DFT results

We ran HSE on Bi2CuFeO6 (space group R3) and found that its magnetization M is 0.30 μB per atom.
We ran PBE0 on Ag8Pt(BC4N4)7(CN)4 (space group Cm) and found that its magnetization M is 0.01 μB per atom.
When manganese bromide (space group P-3m1) is calculated with r2SCAN+rVV10, the magnetization M is 0.00 μB per atom.
We ran r2SCAN+U on Li3Fe2F7 (space group C2/c) and found that its magnetization M is 0.00 μB per atom.